DFT results

Within DFT-PBEsol, Cu₄Ni₃CoMo₂Nb₆ (Fmm2, no. 42) (remark: doubtful: the cell and its end members may not have kept one structure) is found to have a ΔH_mix relative to Nb₃MoCo₂Cu₂ (P4mm) and Nb₃MoNi₂Cu₂ (P4mm) of 1.270 meV/atom.